Simulation summary

r²SCAN run on AgOsF6 (space group R-3) finished: density = 5.62 g/cm^3, cohesive energy per atom = 3.89 eV per atom
r²SCAN+rVV10 run on Ba2Rh4GaSb (space group P-3m1) finished: density = 7.61 g/cm^3, decomposition energy (negative if stable) = 125 meV atom⁻¹, cohesive energy per atom = 4.73 eV per atom, electronic density of states at the Fermi level N(EF) = 0.74 per eV per atom
PBE run on CsI (cesium iodide) (space group P63/mmc), spin-paired calculation finished: density = 2.88 g/cm^3, cohesive energy per atom = 2.55 eV per atom [experiment: CsI (bcc, Pm-3m): cohesive energy 2.67 eV per atom; CsI (cubic, Pm-3m): density 4.51 g/cm³ (298 K)]
PBE run on BaSO3 (barium sulfite) (space group P21/m) finished: density = 4.25 g/cm^3, decomposition energy (negative if stable) = 52 meV atom⁻¹, cohesive energy per atom = 5.03 eV per atom [experiment: density 4.44 g/cm³]
r²SCAN+U+rVV10 run on CoMoI5 (space group C2/m) finished: density = 5.46 g/cm^3, decomposition energy (negative if stable) = 14 meV atom⁻¹
r²SCAN+rVV10 run on SiP2 (silicon diphosphide) (space group R3) finished: density = 3.15 g/cm^3, decomposition energy (negative if stable) = 172 meV atom⁻¹, cohesive energy per atom = 3.97 eV per atom, electronic density of states at the Fermi level N(EF) = 0.18 per eV per atom
r²SCAN+rVV10 run on GdV3Te6 (space group P-1) finished: density = 6.25 g/cm^3, decomposition energy (negative if stable) = 83 meV atom⁻¹, cohesive energy per atom = 4.18 eV per atom, electronic density of states at the Fermi level N(EF) = 0.35 per eV per atom
r²SCAN run on ThNi3Pt2 (space group Cmmm) finished: density = 14.19 g/cm^3, cohesive energy per atom = 5.89 eV per atom, electronic density of states at the Fermi level N(EF) = 0.698 per eV per atom